{"formula": "half-Heusler HfIrSb", "sg": "F-43m", "case": "electrons", "xc": "r2SCAN + spin-orbit coupling", "Seebeck coefficient at 900 K (doping 1e+18 per cm³) [μV/K]": -513, "Seebeck coefficient at 900 K (doping 1e+19 per cm³) [μV/K]": -324, "Seebeck coefficient at 900 K (doping 1e+20 per cm³) [μV/K]": -188, "Seebeck coefficient at 900 K (doping 1e+21 per cm³) [μV/K]": -168}
{"formula": "Ca₄SbAsO", "sg": "I4mm, tetragonal", "xc": "HSE06 hybrid DFT", "electronic permittivity": 7.00, "refractive index": 2.65, "birefringence": 0.060, "reflectance below the gap": 0.204, "electronic polarisability [Å³ per formula unit]": 27.1}
{"formula": "ordered GaTe₀.₂₅Se₀.₇₅", "sg": "P6₃mc, hexagonal", "case": "absolute temperature 300 K", "xc": "r2SCAN+rVV10", "median speed (heat carriers along the worst direction) [km/s]": 1.3, "median lifetime (heat carriers along the worst direction) [ps]": 82}
{"formula": "Pb₃Zr₂TiO₉", "sg": "Cm, monoclinic", "xc": "r2SCAN meta-GGA", "energy above hull [meV/atom]": 27, "cohesive energy [eV/atom]": 5.99, "density [g/cm³]": 7.86, "formation energy with spin-orbit coupling [eV/atom]": -2.587}
{"formula": "HgGa₂Se₂", "sg": "R-3m, rhombohedral", "case": "holes", "xc": "r2SCAN + spin-orbit coupling", "Seebeck coefficient at 300 K (doping 1e+18 per cm³) [μV/K]": 471, "Seebeck coefficient at 300 K (doping 1e+19 per cm³) [μV/K]": 276, "Seebeck coefficient at 300 K (doping 1e+20 per cm³) [μV/K]": 106, "Seebeck coefficient at 300 K (doping 1e+21 per cm³) [μV/K]": 26}
{"formula": "Na₃B₇O₁₂", "sg": "P-1, triclinic", "xc": "r2SCAN meta-GGA", "strongest infrared line [cm-1]": 901, "strongest infrared line's intensity [km/mol]": 2410, "total infrared intensity [km/mol]": 17396, "highest polar longitudinal frequency [cm-1]": 1526}
{"formula": "SrAg₂O₂", "sg": "I4₁/amd, tetragonal", "case": "electrons", "xc": "r2SCAN + spin-orbit coupling", "Seebeck coefficient at 900 K (doping 1e+18 per cm³) [μV/K]": -641, "Seebeck coefficient at 900 K (doping 1e+19 per cm³) [μV/K]": -442, "Seebeck coefficient at 900 K (doping 1e+20 per cm³) [μV/K]": -247, "Seebeck coefficient at 900 K (doping 1e+21 per cm³) [μV/K]": -81}
{"formula": "TaTe₄ (tantalum tetratelluride)", "sg": "P4/mcc, tetragonal", "case": "holes", "xc": "HSE06 + spin-orbit coupling", "Seebeck coefficient at 900 K (doping 1e+18 per cm³) [μV/K]": -11, "Seebeck coefficient at 900 K (doping 1e+19 per cm³) [μV/K]": -11, "Seebeck coefficient at 900 K (doping 1e+20 per cm³) [μV/K]": -11, "Seebeck coefficient at 900 K (doping 1e+21 per cm³) [μV/K]": -13}
{"formula": "CaTi(SO₄)₃", "sg": "R3c, rhombohedral", "xc": "r2SCAN meta-GGA", "mean phonon frequency (Ca) [cm-1]": 228, "mean phonon frequency (Ti) [cm-1]": 316, "mean phonon frequency (S) [cm-1]": 684, "mean phonon frequency (O) [cm-1]": 505}
{"formula": "LuHCl", "sg": "R-3m, rhombohedral", "case": "holes", "xc": "HSE06 + spin-orbit coupling", "Seebeck coefficient at 900 K (doping 1e+18 per cm³) [μV/K]": -32, "Seebeck coefficient at 900 K (doping 1e+19 per cm³) [μV/K]": -31, "Seebeck coefficient at 900 K (doping 1e+20 per cm³) [μV/K]": -28, "Seebeck coefficient at 900 K (doping 1e+21 per cm³) [μV/K]": 15}
{"formula": "LiSr₄Si₄N₈F", "sg": "P4nc, tetragonal", "xc": "r2SCAN meta-GGA", "largest Pockels coefficient [pm/V]": 0.54, "largest n3r [pm/V]": 4.61, "largest n3r over the permittivity along the field [pm/V]": 0.32}
{"formula": "NaPr₂(SO₄)₂F₃", "sg": "C2/c, monoclinic", "xc": "r2SCAN meta-GGA", "rms displacement along one axis at 0 K (Na) [Å]": 0.072, "rms displacement along one axis at 0 K (Pr) [Å]": 0.032, "rms displacement along one axis at 0 K (S) [Å]": 0.040, "rms displacement along one axis at 0 K (O) [Å]": 0.062, "rms displacement along one axis at 0 K (F) [Å]": 0.062}
{"formula": "Y₂CrSbO₇", "sg": "Imma, orthorhombic", "xc": "r2SCAN+U", "rms displacement at 298 K (Y, a) [Å]": 0.067, "rms displacement at 298 K (Y, b) [Å]": 0.081, "rms displacement at 298 K (Y, c) [Å]": 0.077, "rms displacement at 298 K (Cr, a) [Å]": 0.054, "rms displacement at 298 K (Cr, b) [Å]": 0.054, "rms displacement at 298 K (Cr, c) [Å]": 0.053}
{"formula": "Li₃AmSb₂", "sg": "P-3m1, trigonal", "case": "absolute temperature 300 K", "xc": "r2SCAN meta-GGA", "frequency below which heat is carried (50%) [cm-1]": 38, "frequency below which heat is carried (90%) [cm-1]": 63}
{"formula": "rocksalt thallium monobromide", "xc": "r2SCAN+rVV10", "remark": "without LO-TO splitting", "top optical phonon [cm⁻¹]": 64, "observed": "TlBr (Pm-3m): zone-centre TO phonon = 43 cm⁻¹ (infrared reflectivity oscillator fit)"}
{"formula": "SrLaAsO", "sg": "Pmc2₁, orthorhombic", "xc": "r2SCAN+rVV10", "remark": "has imaginary modes; without LO-TO splitting", "top optical phonon [cm⁻¹]": 398}
{"formula": "Nb₂Te₃", "sg": "C2/m, monoclinic", "case": "absolute temperature 300 K", "xc": "r2SCAN+rVV10", "remark": "metallic, and in good metals electrons carry most of the heat; the lattice part leaves out scattering by electrons, so may be too high", "lattice thermal conductivity (a) [W/(m K)]": 1.8, "lattice thermal conductivity (b) [W/(m K)]": 3.3, "lattice thermal conductivity (c) [W/(m K)]": 2.9}
{"formula": "Zn(NO₃)₂·2H₂O", "sg": "P2₁/c, monoclinic", "xc": "r2SCAN+rVV10", "highest phonon frequency [cm-1]": 3639, "highest longitudinal phonon frequency at gamma [cm-1]": 3639, "mean phonon frequency [cm-1]": 839, "Debye temperature of the mean phonon frequency [K]": 1610, "widest phonon gap [cm-1]": 1834, "zero point energy [meV/atom]": 156.1}
{"formula": "V₅RuSi₂", "sg": "P-4m2, tetragonal", "xc": "r2SCAN meta-GGA", "electron phonon coupling lambda": 0.41, "three lowest branches share of lambda [%]": 10, "superconducting temperature [K]": 0.76, "superconducting temperature anisotropic [K]": 0.79, "superconducting temperature by McMillan's formula [K]": 0.84, "superconducting temperature by Allen and Dynes formula [K]": 0.85}
{"formula": "Ba₄ZrO₆", "sg": "R-3c, rhombohedral", "case": "absolute temperature 600 K", "xc": "r2SCAN meta-GGA", "frequency below which heat is carried (50%) [cm-1]": 46, "frequency below which heat is carried (90%) [cm-1]": 208}
{"formula": "PdP₂ (palladium diphosphide)", "sg": "C2/c, monoclinic", "case": "absolute temperature 600 K", "xc": "r2SCAN meta-GGA", "cubic forces at classical thermal displacements percent of harmonic": 19, "four phonon percent of heat carrying phonons scattering": 13, "tunnelling percent of conductivity": 0.00}
{"formula": "ordered Mg₀.₅Cd₀.₅Te", "sg": "P-4m2, tetragonal", "case": "electrons", "xc": "HSE06 + spin-orbit coupling", "highest power factor over relaxation time (300 K) [×10¹⁰ W/(m K² s)]": 1.6, "highest power factor over relaxation time (600 K) [×10¹⁰ W/(m K² s)]": 5.0, "highest power factor over relaxation time (900 K) [×10¹⁰ W/(m K² s)]": 13}
{"formula": "BaMgSe₂", "sg": "Cmcm, orthorhombic", "case": "electrons", "xc": "HSE06 + spin-orbit coupling", "Seebeck coefficient at 600 K (doping 1e+18 per cm³) [μV/K]": -484, "Seebeck coefficient at 600 K (doping 1e+19 per cm³) [μV/K]": -289, "Seebeck coefficient at 600 K (doping 1e+20 per cm³) [μV/K]": -118}
{"formula": "BaSrY₄O₈", "sg": "Pmc2₁, orthorhombic", "xc": "r2SCAN meta-GGA", "largest longitudinal e [C/m²]": 0.24, "largest longitudinal d [pC/N]": 1.9, "largest shear d [pC/N]": 3.0, "size of hydrostatic d [pC/N]": 0.5, "largest longitudinal g [mV m/N]": 10.2, "largest thickness coupling k2 [%]": 0.2}
{"formula": "MgGeF6", "sg": "R-3", "case": "holes", "xc": "HSE06 + spin-orbit coupling", "remark": "The holes are so heavy that they may hop rather than move in bands, which the calculation assumes", "highest power factor over relaxation time (300 K) [×10¹⁰ W/(m K² s)]": 17, "highest power factor over relaxation time (600 K) [×10¹⁰ W/(m K² s)]": 17, "highest power factor over relaxation time (900 K) [×10¹⁰ W/(m K² s)]": 16}
{"formula": "BaLa₂MgO₅", "sg": "Immm, orthorhombic", "case": "electrons", "xc": "HSE06 + spin-orbit coupling", "Seebeck coefficient at 900 K (doping 1e+18 per cm³) [μV/K]": -656, "Seebeck coefficient at 900 K (doping 1e+19 per cm³) [μV/K]": -458, "Seebeck coefficient at 900 K (doping 1e+20 per cm³) [μV/K]": -266, "Seebeck coefficient at 900 K (doping 1e+21 per cm³) [μV/K]": -107}
{"formula": "Mg₃Nb₂O₈", "sg": "C2/m, monoclinic", "case": "absolute temperature 300 K", "xc": "r2SCAN meta-GGA", "median free path (heat carriers) [nm]": 55, "median speed (heat carriers) [km/s]": 3.9, "median lifetime (heat carriers) [ps]": 13}
{"formula": "fergusonite samarium orthoniobate", "case": "absolute temperature 300 K", "xc": "r2SCAN meta-GGA", "frequency below which heat is carried in 100 nm grains (50%) [cm-1]": 87, "frequency below which heat is carried in 100 nm grains (90%) [cm-1]": 365}
{"formula": "Ba3Ta6Si4O26", "sg": "P-62m", "xc": "r2SCAN meta-GGA", "remark": "signs depend on the cell's orientation", "second-harmonic coefficient (d11) [pm/V]": 0.79}
{"formula": "Cs₂Ni₃S₄", "sg": "P6₃/mmc, hexagonal", "case": "absolute temperature 600 K", "xc": "r2SCAN+rVV10", "lattice thermal conductivity (a) [W/(m K)]": 2.2, "lattice thermal conductivity (b) [W/(m K)]": 2.2, "lattice thermal conductivity (c) [W/(m K)]": 0.41}
{"formula": "chalcopyrite Ga₀.₅Al₀.₅P", "case": "absolute temperature 300 K", "xc": "r2SCAN meta-GGA", "median free path (heat carriers) [nm]": 850, "median speed (heat carriers) [km/s]": 3.7, "median lifetime (heat carriers) [ps]": 230}
{"formula": "NaPr₂OsO₆", "sg": "P2₁/c, monoclinic", "xc": "r2SCAN meta-GGA", "rms displacement along one axis at 0 K (Na) [Å]": 0.055, "rms displacement along one axis at 0 K (Pr) [Å]": 0.033, "rms displacement along one axis at 0 K (Os) [Å]": 0.026, "rms displacement along one axis at 0 K (O) [Å]": 0.057}